Calculated properties

D019 YAl3 in P63/mmc (-2.4% biaxial strain in the (0001) plane) was studied in r2SCAN, where its density of states within about 0.2 eV of the Fermi level equals 0.360 states/eV per atom and its mean in-plane stress, positive in tension equals -4.181 GPa.
FeCoNiSi6 in Imm2, #44 was studied in PBE, where its density of states within about 0.2 eV of the Fermi level equals 0.394 states/eV per atom.